a substitutional chlorine impurity (Cl_O) in amorphous InGaZnO4 (at an O site originally bonded to Ga at 1.93 Å, Zn at 1.95 Å, Ga at 1.97 Å) was studied in DD-PBE0 (remark: a learned potential made the glass; not checked against measurements; one site in one model; includes a lasting rearrangement of the glass), where its transition level ε(+/-) measured down from the CBM equals -0.59 eV.